Simulation summary

Ti2AlN in P63/mmc, Mn migration by the vacancy mechanism, on Al's site, paired with a vacancy of Al by r2SCAN -> magnetic moment of Mn (at the transition state) 3.78 μB, relaxation volume (at the transition state) 2.9 Å³, shortest Mn-Al distance (at the transition state) 2.76 Å, shortest Mn-Ti distance (at the transition state) 2.86 Å
ZnO in P63mc, Mn on Zn's site at the inversion domain boundary of the type IDB* on (10-10), charge 0 by r2SCAN -> magnetic moment of Mn (on the site nearest the fault plane) 4.47 μB, magnetic moment of Mn (far from the fault) 4.47 μB
NbC in Fm-3m, Mn migration by the interstitial mechanism by optB86b-vdW on r2SCAN geometries -> magnetic moment of Mn (in the lowest state) 0.52 μB
Ru in P63/mmc, solute Mn on the (0001) surface, unreconstructed, with the A step (close-packed, with a square microfacet), on the vicinal (01-19) surface with terraces 10.5 Å wide on average, between A and B steps in turn, one Mn per 8.1 Å of step, with Mn in place of a top-layer Ru atom in the terrace's middle by r2SCAN+rVV10 on rescaled PBEsol geometries (remark: this functional magnetizes the slab) -> magnetic moment of Mn 3.8 μB